compound & space group & system & theory & remark & result & observed \\
\hline
InGa3Al2P6 & P1 & neutral P interstitial, 24-atom cell & PBE0 & doubtful: the step to a band edge, which was taken from another method's bands, may not hold here & calculated HOMO-LUMO gap 0.000 eV & - \\
Ti2SiGe(100) surface & No. 12 & 4.3 Å slab & DFT (PBE) & - & N(E) within ~0.2 eV of EF 0.534 states/eV per atom & - \\
Au2Ag3Pd3In2 & No. 6 & - & DFT (PBEsol) & - & N(E) within ~0.4 eV of EF 0.328 states/eV per atom & - \\
LiGaO2(001) surface & No. 92 & 9.6 Å slab & SevenNet-l3i5 (machine-learned potential) & - & surface energy per unit area 1.3 J m-2 & - \\
WMo(010) surface & No. 65 & 11.1 Å slab & DFT-LDA & - & work function Φ 4.9 eV & - \\
CuPt-ordered Ga2PAs & R3m & (11-20) surface, 8.0 Å film & DFT (PBE) & - & VBM depth below vacuum 5.1 eV & - \\
MgZnO2 & R-3m & (11-20) surface, 7.6 Å film & PBE+D3(BJ) & - & E_vac − E_CBM 3.8 eV & - \\
Pt2Ni & No. 164 & - & WC & - & net magnetization 0.4 μ_B/atom & - \\
CSi3 & No. 10 & - & DFT (PBE) & - & V/N 15 Å³ per atom & - \\
SnSi2(100) surface & No. 12 & 18.5 Å thick hydrogen-passivated film & revPBE & - & VBM depth below vacuum 4.3 eV & - \\
Hg2Zn3SeTe4 & No. 44 & - & Stillinger-Weber (force field) & - & bulk modulus B0 50 GPa & - \\
MoNiSi & No. 216 & - & PBE+rVV10L & - & net magnetization 0.5 μ_B/atom & - \\
Pb4SnSe5 & R-3m & As substituting for Se (site 2 of 3), 1 in 20 & SevenNet-0 (machine-learned potential) & - & substitution energy E_sub 1.2 eV & - \\
ZnAl2O4 spinel & Fd-3m & - & DFT (PBEsol) & - & maximum phonon frequency at Γ (simulation cell) 754.3 cm-1 & - \\
Se & No. 5 & - & GLLB-SC & - & calculated electronic band gap 0.9 eV & Se (P3121): band gap = 1.85 eV (300 K) \\
clinoenstatite-type MgGeO3(001) surface & - & 10.2 Å slab & DFT (PBEsol) & - & surface energy per unit area 1.1 J m-2 & - \\
HfZr2TiSi4 & No. 6 & - & DFT (PBE) & - & N(E) within ~0.4 eV of EF 0.348 states/eV per atom & - \\
Mg2BiSb3O12 & Cmm2 & neutral O vacancy (site 2 of 6), 36-atom cell & r2SCAN meta-GGA & - & mean outward NN displacement Δr around the defect 0.026 Å; largest displacement of a host atom 0.262 Å & - \\
HfSiC2 & No. 156 & - & SevenNet-0 (machine-learned potential) & - & elastic stiffness c44 56.11 GPa; Poisson's ratio νH in the Hill approximation 0.342; polycrystalline longitudinal elastic wave velocity vl 6.237 km/s; polycrystalline transverse sound velocity 3.059 km/s; Debye temperature ΘD from the average sound velocity 436.1 K & - \\
NbTaTi2O8 & C2/m & - & DFT-LDA & - & maximum local spin moment 0.000 μ_B & - \\
HfTa2Nb2C5 & Imm2 & - & DFT (PBEsol) & doubtful: the k-mesh, or the interpolation on it, may be too coarse & N(E) within ~0.2 eV of EF 0.281 states/eV per atom & - \\
In2ScAlO6 & P-6m2 & neutral Sc vacancy, 40-atom cell & PW91 & - & calculated maximum gap around the Fermi energy 1.809 eV; calculated HOMO-LUMO gap 0.000 eV & - \\
K3TaNb2O9 & Cmmm & - & DFT (PBE) & doubtful: it includes the strain energy of another functional's geometry & heat of formation -2.6 eV/atom & - \\
BaFe2S3(110) surface & No. 63 & 6.8 Å slab & DFT (PBE) & doubtful & average nearest-neighbor distance ⟨dNN⟩ 2.323 Å; geometric slab thickness excluding atomic radii 5.456 Å; shortest interatomic contact 2.150 Å & - \\
Ag2AlGaS4 & No. 82 & neutral Vac_Ga center, 32-atom supercell, referenced to the pure elements & DFT (PBEsol) & doubtful & defect formation enthalpy ΔHf 4.4 eV & - \\
rutile GeO2(100) surface & No. 136 & 8.9 Å slab & r2SCAN meta-GGA & - & surface energy per unit area 1.2 J m-2 & - \\
alpha-PbO & P4/nmm & sheet, 2 layers & rev-vdW-DF2 & - & energy of cleavage 0.3 J m-2 & - \\
ZrMoIr2Si2(100) surface & No. 31 & 7.6 Å slab & DFT-LDA & - & N(E) within ~0.2 eV of EF 0.745 states/eV per atom & - \\
Zn2Mn3O8 & No. 186 & Al_Zn center (4-fold site), 1 of 4 replaced & PBE+U & - & cell spin magnetic moment 19 μ_B; maximum local spin moment 3.326 μ_B & - \\
Fe5Rh2Pd3 & No. 123 & - & PET-OMat-S (machine-learned potential) & - & bulk modulus B0 143 GPa & - \\
Al4SiO8 & C2/m & (001) surface, 22.1 Å film & DFT (PBEsol) & - & E_vac − E_CBM 4.0 eV & - \\
GaAl & R-3m & - & rSCAN & - & N(E) within ~0.2 eV of EF 0.391 states/eV per atom; mean magnitude of the group velocity on the Fermi surface 14.68 10⁵ m/s & - \\